monoclinic RhRuS₄ (P2₁/c) by r²SCAN -> bulk modulus 154 GPa
tetragonal Ga₉Ru₅Y₂ (I4/mmm), (001) slab by r²SCAN -> surface energy γ 1.61 J/m²
tetragonal Se₄V₅ (I4/m), (310) slab by PBEsol -> workfunction 4.00 eV
D022 Ni₃V (I4/mmm) by r²SCAN -> shear modulus G 110 GPa, elastic modulus 287 GPa
monoclinic AsSb₃₁Si₁₆Zn₁₆ (C2), (310) slab by r²SCAN (remark: may be polar) -> surface energy γ 0.71 J/m²
La2GeS (I41/amd), (100) surface by r²SCAN -> adsorption energy of intact H₂O (r²SCAN) -0.81 eV
Pr5Bi4Te (I4/m) by r²SCAN -> shear modulus G 33 GPa, elastic modulus 82 GPa
Hf4NbN5 (P63/mmc) by r²SCAN -> net magnetic moment μ 0.00 Bohr magnetons per atom